DFT results

gaseous ZnF, name: zinc monofluoride / binary-encounter-Bethe (BEB) theory on Hartree-Fock orbitals with an ωB97M-V threshold (remark: not checked against measurements) / maximum total electron ionization cross section σ_max 3.91 Å² / electron energy at the peak of the ionisation cross section 103 eV
gaseous GaMe(OSiH3), name: methyl(siloxo)gallium / binary-encounter-Bethe (BEB) theory on Hartree-Fock orbitals with an ωB97M-V threshold (remark: not checked against measurements) / maximum total electron ionization cross section σ_max 11.2 Å² / electron energy at the peak of the ionisation cross section 74 eV
gaseous SbMe2, name: dimethylantimony / binary-encounter-Bethe (BEB) theory on Hartree-Fock orbitals with an ωB97M-V threshold (remark: not checked against measurements) / maximum total electron ionization cross section σ_max 11.1 Å² / electron energy at the peak of the ionisation cross section 61 eV
gaseous SiH3O, name: siloxy radical / binary-encounter-Bethe (BEB) theory on Hartree-Fock orbitals with an ωB97M-V threshold / maximum total electron ionization cross section σ_max 5.14 Å²
gaseous NHSiMe3, name: trimethylsilylaminyl radical / binary-encounter-Bethe (BEB) theory on Hartree-Fock orbitals with an ωB97M-V threshold / maximum total electron ionization cross section σ_max 13.6 Å²
gaseous YHCl2, name: dichlorohydridoyttrium / binary-encounter-Bethe (BEB) theory on Hartree-Fock orbitals with an ωB97M-V threshold (remark: not checked against measurements; Hartree-Fock's electronic state may differ from DFT's) / maximum total electron ionization cross section σ_max 10.9 Å² / electron energy at the peak of the ionisation cross section 67 eV
gaseous InCl2(OSiMe3), name: dichloro(trimethylsiloxo)indium / binary-encounter-Bethe (BEB) theory on Hartree-Fock orbitals with an ωB97M-V threshold (remark: not checked against measurements) / maximum total electron ionization cross section σ_max 22.2 Å² / electron energy at the peak of the ionisation cross section 76 eV
gaseous NMe, name: methylnitrogen / binary-encounter-Bethe (BEB) theory on Hartree-Fock orbitals with an ωB97M-V threshold (remark: not checked against measurements) / maximum total electron ionization cross section σ_max 4.55 Å² / electron energy at the peak of the ionisation cross section 81 eV
gaseous CrO2(NH2)2, name: diamidodioxochromium / binary-encounter-Bethe (BEB) theory on Hartree-Fock orbitals with an ωB97M-V threshold (remark: not checked against measurements; its ionization threshold is unsure; Hartree-Fock's electronic state may differ from DFT's; a structure keeps a stray imaginary mode) / maximum total electron ionization cross section σ_max 10.3 Å² / electron energy at the peak of the ionisation cross section 93 eV
gaseous MoCl(CO)3, name: tricarbonylchloromolybdenum / binary-encounter-Bethe (BEB) theory on Hartree-Fock orbitals with an ωB97M-V threshold (remark: not checked against measurements; Hartree-Fock's electronic state may differ from DFT's) / maximum total electron ionization cross section σ_max 15.0 Å² / electron energy at the peak of the ionisation cross section 86 eV
gaseous InF, name: indium monofluoride / binary-encounter-Bethe (BEB) theory on Hartree-Fock orbitals with an ωB97M-V threshold (remark: not checked against measurements) / maximum total electron ionization cross section σ_max 4.89 Å² / electron energy at the peak of the ionisation cross section 94 eV
gaseous YCl3, name: yttrium trichloride / binary-encounter-Bethe (BEB) theory on Hartree-Fock orbitals with an ωB97M-V threshold (remark: not checked against measurements; Hartree-Fock's electronic state may differ from DFT's) / maximum total electron ionization cross section σ_max 13.1 Å² / electron energy at the peak of the ionisation cross section 70 eV